First-principles data

Calculations on Am1 Fr1 Se3 Zn1 (space group Cmcm, No. 63) with r2SCAN+rVV10 yield a mean Bader basin volume (Fr) of 42.4 Å³, a mean Bader basin volume (Zn) of 14.5 Å³, a mean Bader basin volume (Am) of 20.9 Å³ and a mean Bader basin volume (Se) of 36.9 Å³.

With DFT-r2SCAN, we obtain for Bi4 O9 Zn1 (space group P2/c, No. 13) a field gradient Vzz (Zn) of -5.46 ×10²¹ V/m², a field gradient's asymmetry (Zn) of 0.22, a quadrupole coupling size (Zn) of 16.1 MHz and a highest NQR line (Zn) of 4.79 MHz.

With r2SCAN+rVV10, we obtain for Ge1 Pu1 Rb1 Te3 (space group P21/m, No. 11) a magnetisation of 0.26 T.

With r2SCAN+U, we obtain for Ag5 F12 Fe2 (space group C2/m, No. 12) a gap slope with pressure of -14.5 meV/GPa, a calculated gap slope with log volume of 0.74 eV, a calculated least direct gap slope with log volume of 0.45 eV, a log moment slope with log volume of 0.08 and a hydrostatic bulk modulus of 51.1 GPa.

With r2SCAN+rVV10, we obtain for Cm(H2PO2)3·H2O (space group P-1) a site moments (Cm) of 6.47 μB.

Calculations on K5CmO5 (space group C2/m, No. 12) with DFT-HSE06 yield a calculated band gap of 1.6 eV.

Calculations on the Mössbauer hyperfine parameters of 121Sb in Ag2 Sb1 Se3 (space group Cmc21, No. 36) with r2SCAN+rVV10 yield an isomer shift against InSb (Sb) of -3.66 mm/s, a quadrupole coupling (Sb) of 5.30 mm/s, a field gradient Vzz (Sb) of -12.1 ×10²¹ V/m² and a field gradient's asymmetry (Sb) of 0.08.

With DFT-r2SCAN, we obtain for Au5 Si1 Sn1 (space group P4/mmm, No. 123) a permittivity at 633 nm (ε1) of -16 and a permittivity at 633 nm (ε2) of 23.

With DFT-r2SCAN, we obtain for F1 O4 P1 Pu1 (space group Pnma, No. 62) a volume of 13 Å³ per atom.

With r2SCAN+U, we obtain for nickel pyroarsenate (space group P1, No. 1) a mean Bader charge (Ni) of 1.42 e, a mean Bader charge (As) of 2.86 e and a mean Bader charge (O) of -1.23 e.

With r2SCAN+U, we obtain for Co3 O14 P4 (space group P21/c, No. 14) a mean Bader basin volume (Co) of 8.4 Å³, a mean Bader basin volume (P) of 2.8 Å³ and a mean Bader basin volume (O) of 14.4 Å³.

With r2SCAN+rVV10 shifted to the HSE06 gap, we obtain for Pb1 S2 Sr1 (space group P4/mmm, No. 123) a refractive index at long wavelengths of 2.93, an electronic permittivity of 8.61, a refractive index at 589 nm of 3.53, a birefringence at long wavelengths of 0.027, a birefringence at 589 nm of 0.025 and an onset of direct absorption at 1 per μm of 1.52 eV.

Calculations on B2 Ir1 Ru1 Sr1 (space group I-4m2, No. 119) with DFT-r2SCAN yield an absorption of a small sphere in water (400 to 700 nm) of 13 μm²/μm³ and an absorption of a small sphere in water (700 to 1350 nm) of 7.3 μm²/μm³.

Calculations on Ag2 Na1 O4 P1 (space group I-42m, No. 121) with DFT-r2SCAN yield a mean Bader basin volume (Na) of 8.9 Å³, a mean Bader basin volume (Ag) of 18.7 Å³, a mean Bader basin volume (P) of 2.9 Å³ and a mean Bader basin volume (O) of 14.3 Å³.

Calculations on In7Ga3Sn2 (space group P2/m) with DFT-r2SCAN yield a resistivity times mean free path along worst axis of 20.0 ×10⁻¹⁶ Ω m².

Calculations on Mn1 Ru1 Zr2 (space group P4/mmm, No. 123) with DFT-r2SCAN yield a reflectance (450 nm) of 51 %, a reflectance (550 nm) of 54 %, a reflectance (633 nm) of 60 % and a reflectance (650 nm) of 60 %.

Calculations on silver neptunyl(V) selenite (space group P-1, No. 2) with r2SCAN+U yield a mean Bader basin volume (Ag) of 18.4 Å³, a mean Bader basin volume (Np) of 15.6 Å³, a mean Bader basin volume (Se) of 15.7 Å³ and a mean Bader basin volume (O) of 13.9 Å³.

With DFT-r2SCAN, we obtain for Cu4 Nb1 Pd1 (space group F-43m, No. 216) a mean Bader charge (Nb) of 1.33 e, a mean Bader charge (Pd) of -0.57 e and a mean Bader charge (Cu) of -0.19 e.

Calculations on AgSb4 (space group P21/c) with r2SCAN+rVV10 yield a mean interband ε2 from 800 to 2500 nm of 20.

With r2SCAN+U, we obtain for BiMn3(BO3)4 (space group C2) a volume of 10 Å³ per atom.

With r2SCAN+rVV10, we obtain for Ag1 Sr1 Te3 Y1 (space group Cmcm, No. 63) an electron density of states mass of 0.77 m_e, an effective density of conduction states at 300 K of 1.7e+19 per cm³, a distance to the next conduction band of 0.14 eV, a hole mass of 0.58 m_e, a hole density of states mass of 0.88 m_e and an effective density of valence states at 300 K of 2.1e+19 per cm³.

Calculations on Cs2KVBr6 (space group Fm-3m) with DFT-HSE06 yield a calculated band gap of 2.8 eV.

Calculations on Ti4 V1 (space group P-1, No. 2) with DFT-r2SCAN yield an energy of formation of 0.1 eV per atom.

With DFT-r2SCAN, we obtain for Ac1 O6 Pb1 Ta1 (space group P-31c, No. 163) an electron mass (in the ab plane) of 0.46 m_e and an electron mass (along c) of 2.0 m_e.